compound; space group; theory; remark; result
tetragonal ordered PbHf₀.₅Ti₀.₅O₃; P4/mmm, tetragonal; r²SCAN+rVV10; -; calculated band gap 2.0 eV
orthorhombic Pb₃HfSn₂O₉; Cmmm, orthorhombic; SCAN; doubtful; hole mass (harmonic mean over directions) 1.599 m_e
tetragonal CoPd₂Si₆; I4/mmm, tetragonal; GGA-PBE; -; lowest optical phonon at the zone centre (negative if imaginary) 80.11 cm⁻¹
HS; P63mc; DFT-LDA; -; volume 12 Å³/atom